{"compound": "TaN", "space_group": "P-6m2", "system": "Au on N's site", "method": "PBEsol on r²SCAN geometries", "remark": "not checked against measurements; may not be converged with the cell's size", "defect formation energy of dissolved Au, chemical potentials set by bulk Au and N2 [eV]": 11.92}
{"compound": "hexagonal Ta2AlC", "space_group": "P63/mmc", "system": "Nb substitutional on Al", "method": "optB86b-vdW on r²SCAN geometries", "remark": "not checked against measurements", "Nb impurity formation energy, referenced to bulk Nb and bulk Al [eV]": 0.94}
{"compound": "hexagonal Ti2AlC", "space_group": "P63/mmc", "system": "Fe substitutional on C", "method": "RPBE on r²SCAN geometries", "remark": "not checked against measurements", "defect formation energy of dissolved Fe, carbon chemical potential from diamond, Fe from its bulk [eV]": 4.88}
{"compound": "trigonal Ni2Al3", "space_group": "P-3m1", "system": "Sc substitutional on Al, lowest-energy inequivalent site", "method": "PBEsol on r²SCAN geometries", "remark": "not checked against measurements", "Sc impurity formation energy, referenced to bulk Sc and bulk Al [eV]": 0.69}
{"compound": "cubic Mo3Si", "space_group": "Pm-3n", "system": "Os substitutional on Si, chemical potentials bounded by the elemental phases or spontaneous vacancy formation, competing compounds not considered", "method": "r²SCAN", "remark": "not checked against measurements", "solution energy of Os under Mo-rich conditions, relative to bulk Os [eV]": 0.55, "solution energy of Os under Si-rich conditions, relative to bulk Os [eV]": 1.87}
{"compound": "MoSi2", "space_group": "I4/mmm", "system": "interstitial Ga", "method": "PBEsol on r²SCAN geometries", "remark": "not checked against measurements; may not be converged with the cell's size; it pushes an atom of Si off its site", "heat of solution of Ga from bulk gallium [eV]": 5.45}
{"compound": "Ti atom dissolved interstitially in amorphous Si4O5N2", "system": "in charge state +2, EF = (E_VBM + E_CBM)/2, averaged over the most favourable site per cell", "method": "HSE06 on r²SCAN geometries", "remark": "not checked against measurements; a learned potential made the glass; charge or spin leaves the guest in some cells; an electronic state is unsure", "solution energy relative to a free Ti atom [eV]": -3.17}
{"compound": "tetragonal Mo2N", "space_group": "I41/amd", "system": "Y substitutional on Mo", "method": "r²SCAN", "remark": "not checked against measurements; the host's order may not be its lowest; the perfect host can distort, which makes this less sure; the ideal crystal is unstable in this method; may not be converged with the cell's size", "Y impurity formation energy, referenced to bulk Y and bulk Mo [eV]": -1.28}
{"compound": "AuAl2", "space_group": "Fm-3m", "system": "interstitial Br, most stable site, Br next to 4 Al and 1 Au, host Au displaced off the lattice sites, Br taken from HBr with release of H2", "method": "PBEsol on rescaled r²SCAN geometries", "remark": "not checked against measurements; the lowest interstitial has a host atom off its site, which may take a high barrier to reach; in the undisturbed crystal it would dissolve less, bind to vacancies much more strongly and perhaps move faster", "heat of solution without zero-point correction [eV]": 3.30, "solution energy E_sol with r²SCAN ZPE [eV]": 3.29}
{"compound": "cubic Nb", "space_group": "Im-3m", "system": "Be substitutional", "method": "r²SCAN", "remark": "not checked against measurements", "heat of solution of Be from bulk beryllium [eV]": 0.61}
{"compound": "amorphous silicon oxycarbide with 9% C and without H, containing one interstitial Rh atom", "system": "total cell charge 0, mean over cells of the lowest-energy site", "method": "PBEsol on r²SCAN geometries", "remark": "not checked against measurements; the glass is a bond-switching model", "incorporation energy with respect to bulk Rh [eV]": 2.92, "solution energy relative to a free Rh atom [eV]": -3.75}
{"compound": "an extra Sc atom in amorphous sp²-bonded BN", "system": "charge +3, Fermi level at mid-gap, mean over cells' lowest sites", "method": "PBEsol on r²SCAN geometries", "remark": "not checked against measurements; the glass is a bond-switching model; the glass settled further in some cells", "incorporation energy with respect to bulk Sc [eV]": -0.51, "solution energy relative to a free Sc atom [eV]": -5.04}